DFT results

CuEuOSe (P4/nmm); r2SCAN meta-GGA; magnetic moment: 1.5 μB/atom
RhMnTe, (110)-cut slab, thickness t ≈ 11 Å (ordered-cell indices), Fe substitution at the outermost Mn sites; HSE06 hybrid DFT; magnetic moment: 1.5 μB/atom
Au₃V (P6₃/mmc), (0001) facet, t_film = 9.2 Å; DFT-LDA (remark: not the ground state); magnetic moment: 0.7 μB/atom
Ni₂Pt₃Fe (P-1); r2SCAN meta-GGA; magnetic moment: 1.0 μB/atom
SnVO₄ (I4₁md), (110) facet, t_film = 6.9 Å; DFT (PBEsol); magnetic moment: 0.1 μB/atom
CoRhCaP₂ (I-4m2), (100) facet, t_film = 7.8 Å; DFT (PBEsol); magnetic moment: 0.0 μB/atom
CrTiAs (P-62m), (10-10) facet, t_film = 5.7 Å; DFT (PBEsol); magnetic moment: 0.5 μB/atom
Cs2Rh2NiS4 (Fmmm), (110) surface, 10.1 Å film; DFT (PBEsol); magnetic moment: 0.0 μB/atom